Computed values

## cubic rocksalt (B1) AlN with zinc and vanadium substituting 8.33% and 4.17% of the cations, respectively, zero stress, one Al₄₂Zn₄V₂N₄₈ special quasirandom structure (SQS)
r²SCAN+rVV10 results
effective CN of N: 5.8
average bond length of N: 2.026 angstrom

## rock salt GaN with Mg on 12.5% of the cation sites and Hf on 12.5% of the cation sites, stress-free, one quasi-random Ga36Mg6Hf6N48 cell
r²SCAN+rVV10 results
effective CN of N: 5.9
average bond length of N: 2.133 angstrom

## wurtzite AlN co-doped with Li (12.5% of cation sites) and Ta (12.5% of cation sites), zero stress, one Al₃₆Li₆Ta₆N₄₈ special quasirandom structure (SQS)
r²SCAN+rVV10 results
effective CN of N: 3.8
average bond length of N: 1.910 angstrom

## layered hexagonal Al₀.₆₇Sc₀.₃₃N (layers constrained to be planar) doped with 6.25% Mg on the cation sublattice and charge-compensated by 2.08% vacancies on the N sublattice, zero stress, one Al₂₉Sc₁₆Mg₃N₄₇ special quasirandom structure (SQS)
r²SCAN+rVV10 results
effective CN of N: 4.6
average bond length of N: 2.020 angstrom

## magnesium and silicon co-doped GaN, hexagonal BN-like polymorph with planarity enforced, 4.17% and 4.17% of cation sites respectively, zero stress, one Ga₄₄Mg₂Si₂N₄₈ special quasirandom structure (SQS)
r²SCAN+rVV10 results
effective CN of N: 3.6
average bond length of N: 1.936 angstrom

## zb-AlN:Ca,Ta with Ca on 25% and Ta on 12.5% of cation sites, zero stress, one Al₃₀Ca₁₂Ta₆N₄₈ special quasirandom structure (SQS)
r²SCAN+rVV10 results
effective CN of N: 3.2
average bond length of N: 1.929 angstrom

## wurtzite AlN co-doped with Mg (16.7% of cation sites) and Ta (8.33% of cation sites), (0001) film, εxx = εyy = -1%, single SQS cell (Al₃₆Mg₈Ta₄N₄₈)
r²SCAN+rVV10 results
effective CN of N: 3.9
average bond length of N: 1.909 angstrom

## N-doped Pca2₁ Hf₀.₅Zr₀.₅O₂ with N substituting on 9.38% of the anion sublattice and compensating O vacancies on 4.69% of O sites, zero stress, one Hf₁₆Zr₁₆O₅₅N₆ special quasirandom structure (SQS)
r²SCAN+rVV10 results
remark: a more distorted form of the stress-free polar phase is lower
effective CN of N: 3.8
average bond length of N: 2.146 angstrom

## wurtzite AlN with Be on 12.5% of the cation sites and Si on 12.5% of the cation sites, stress-free, one quasi-random Al36Be6Si6N48 cell
r²SCAN+rVV10 results
effective CN of N: 3.9
average bond length of N: 1.851 angstrom

## zinc blende Al0.75Sc0.25N with Ga on 8.33% of the cation sites, stress-free, one quasi-random Al32Sc12Ga4N48 cell
r²SCAN+rVV10 results
effective CN of N: 3.9
average bond length of N: 1.938 angstrom

## rock salt AlN with Mg on 4.17% of the cation sites and Hf on 4.17% of the cation sites, stress-free, one quasi-random Al44Mg2Hf2N48 cell
r²SCAN+rVV10 results
effective CN of N: 5.9
average bond length of N: 2.034 angstrom

## wurtzite AlN co-doped with Zn (25% of cation sites) and Si (25% of cation sites), zero stress, one Al₂₄Zn₁₂Si₁₂N₄₈ special quasirandom structure (SQS)
r²SCAN+rVV10 results
effective CN of N: 3.6
average bond length of N: 1.855 angstrom